First-principles data

Formula & Symmetry & Case & Functional & Remark & Result \\
\hline
rhombohedral Fe3SiSn & R3m & -1% biaxial strain in the (0001) plane & PBE & - & net spin moment 1.1 μB/atom \\
tetragonal Bi2GaIn & P4/mmm & +3% biaxial strain in the (001) plane & PET-OMat-S (machine-learned potential) & doubtful: it relaxed to a cell whose proportions differ from the given one's by over 8% & strain energy 7.422 meV atom⁻¹; average in-plane stress (tensile positive) 1.394 GPa \\
tetragonal PbSSnTe & P4/mmm & - & r2SCAN & - & unit-cell edge length a 4.416 Å; lattice parameter c 6.185 Å; ρ 6.684 g/cm^3; nearest-neighbor distance averaged over all atoms 3.092 Å; distance from tin to the closest atom in its first coordination shell 3.092 Å; longest Sn–X distance (X = first-shell neighbor) 3.123 Å \\
tetragonal FeNiSi4 & P4/mmm & - & PBE & - & volume per atom 13 Å³ per atom \\
Mg4S3Te & Pm & +0.75% uniaxial strain along [010] & r2SCAN & - & volume per atom 25 Å³ per atom \\
tetragonal CdS3Zn2 & I-4m2 & +2% biaxial strain in the (001) plane, other dimensions held & PBE+D3(BJ) & - & strain energy 7.583 meV atom⁻¹; average in-plane stress (tensile positive) 2.704 GPa \\
MgZnSe2 & P3m1 & - & LDA & - & B0 58 GPa \\
GaInAsSb & P3m1 & - & PBE & - & volume per atom 30 Å³ per atom \\
hexagonal O4SiSn & P63 & - & r2SCAN & - & theoretical minimum direct band gap 3.676 eV \\
tetragonal AsIn2P & I-42d & +0.5% uniaxial strain along [001] & PBEsol & doubtful: the gap is so narrow that the bands may be crossed or inverted & theoretical minimum direct band gap 0.077 eV \\
orthorhombic CMg2Na2Se & Pmm2 & - & r2SCAN & - & density of states within about 0.2 eV of the Fermi energy 0.045 states/eV per atom \\
cubic AuIn2 & Fm-3m & - & r2SCAN & - & density of states within about 0.2 eV of the Fermi energy 0.336 states/eV per atom; Fermi velocity averaged over the Fermi surface 11.88 10⁵ m/s; G_VRH 22.09 GPa; Hill-averaged Young's modulus 59.85 GPa; single-crystal elastic constant C11 92.94 GPa; single-crystal elastic constant C12 56.58 GPa \\
monoclinic GeSSe & C2/m & - & PBE+D3 & - & E_form -0.2 eV per atom \\
TiPbSe2Te2 & - & sheet & MS2 & doubtful & work function φ 5.3 eV \\
tetragonal Te2TlY & I4/mcm & on the lattice of ScTlTe2 & PBEsol & - & nearest-neighbor distance averaged over all atoms 3.093 Å; average Y-site bond length (4 nearest neighbors) 2.950 Å \\
CdSe & - & freestanding sheet & PBE & - & theoretical minimum direct band gap 1.463 eV \\
In2TeN & Imma & - & r2SCAN & - & theoretical bandgap 0.0 eV \\
orthorhombic Ba3HfO9Ti2 & Pmm2 & -1.6% uniaxial strain along [010] & r2SCAN & doubtful & hole effective mass mh* harmonically averaged over directions 1.313 mₑ \\
hexagonal Ge3La10Si3 & P-62m & - & r2SCAN & - & density of states within about 0.4 eV of the Fermi energy 0.846 states/eV per atom \\
monoclinic HNaO & P21/m & +2% biaxial strain in the (001) plane, other dimensions held & PBE+D4 & - & CBM effective mass 0.47 mₑ \\
hexagonal AlBN2 & P-6m2 & - & PBEsol & - & volume per atom 9 Å³ per atom \\
AuGaTe2 & R-3m & - & PBE+D3 & - & density of states within about 0.2 eV of the Fermi energy 0.501 states/eV per atom; Fermi velocity averaged over the Fermi surface 8.467 10⁵ m/s \\
Mg5ZnO6 & P31m & +0.75% shear strain between [11-20] and [0001] & PBE & - & hole effective mass mh* harmonically averaged over directions 1.132 mₑ; strain energy 0.111 meV atom⁻¹; shearing stress (τ) 0.391 GPa \\
GaY3N4 & P-43m & - & LDA & - & E_form -1.4 eV per atom \\
cubic AlFe2W & Fm-3m & - & PET-OMat-S (machine-learned potential) & not the ground state & volume per atom 12 Å³ per atom \\
orthorhombic O6Pb2TiZr & Pmm2 & -1.6% biaxial strain in the (001) plane & PBEsol & doubtful & CBM effective mass 1.02 mₑ \\
tetragonal BrCl2Na3 & I4/mmm & +2% biaxial strain in the (110) plane & r²SCAN+D3(BJ) & - & theoretical minimum direct band gap 5.382 eV \\
PtRh2Ni3Al6 & Pmm2 & - & SevenNet-0 (machine-learned potential) & doubtful: it relaxed to a cell whose proportions differ from the given one's by over 8% & E_form -0.8 eV per atom \\
orthorhombic B2HfTi & Pmc21 & - & PET-MAD-S 1.6 (machine-learned potential) & - & G_VRH 153.1 GPa; Hill-averaged Young's modulus 349.1 GPa; Poisson's ratio (Hill) 0.140; longitudinal wave velocity of the polycrystalline aggregate 6.476 km s⁻¹; polycrystalline shear wave velocity 4.189 km s⁻¹; Debye temperature ΘD from the average sound velocity 601.1 K \\
hexagonal Al6EuRu4Y & P6/mmm & - & PBEsol & - & unit-cell edge length a 5.423 Å; lattice parameter c 8.013 Å; ρ 6.566 g/cm^3; nearest-neighbor distance averaged over all atoms 2.639 Å; distance from europium to the closest atom in its first coordination shell 3.131 Å; longest Eu–X distance (X = first-shell neighbor) 3.374 Å \\
trigonal As2In3Sb & P3m1 & - & PBEsol & - & theoretical bandgap 0.0 eV \\
orthorhombic MgW & Cmmm & +1.5% biaxial strain in the (001) plane & PBEsol & - & longest Mg–X distance (X = first-shell neighbor) 3.394 Å; lattice strain Δd/d0 of the (001) planes -0.688 % \\